First-principles data

C on Si's site next to F on C's site in 4H-SiC (P63mc) (4H polytype, charge 0, Cs symmetry, atom: the defect's C, with 3 C as neighbours) was studied in r2SCAN, where its on-site force constant (stiffest axis, with all other atoms held) equals 27.0 eV/Å², its on-site force constant (middle axis, with all other atoms held) equals 26.7 eV/Å² and its on-site force constant (softest axis, with all other atoms held) equals 11.9 eV/Å². The O-In pair (O_{i}–In_{Si}) in silicon-I (charge +1, Cs symmetry, atom: the defect's O, with 2 Si as neighbours) was studied in r2SCAN (remark: the structure may be metastable in r2SCAN), where its on-site force constant (stiffest axis, with all other atoms held) equals 43.1 eV/Å², its on-site force constant (middle axis, with all other atoms held) equals 5.51 eV/Å² and its on-site force constant (softest axis, with all other atoms held) equals 2.03 eV/Å². Within r2SCAN, F on O's site next to Hf on Si's site in alpha-quartz SiO2 (P3221) (charge +1, C1 symmetry, atom: the defect's F, with 1 Si as neighbours) (remark: further local modes may be missing) is found to have an on-site force constant (stiffest axis, with all other atoms held) of 35.6 eV/Å², an on-site force constant (middle axis, with all other atoms held) of 3.60 eV/Å² and an on-site force constant (softest axis, with all other atoms held) of 3.31 eV/Å². Within r2SCAN, the H-Si pair (H_{i}–Si_{Hf}) in polar orthorhombic hafnia (Pca2_1) (charge -1, C1 symmetry, atom: the defect's H, with 1 Si as neighbours) is found to have an on-site force constant (stiffest axis, with all other atoms held) of 27.0 eV/Å², an on-site force constant (middle axis, with all other atoms held) of 3.26 eV/Å², an on-site force constant (softest axis, with all other atoms held) of 2.95 eV/Å² and a harmonic zero-point energy with H less that with D of 81 meV.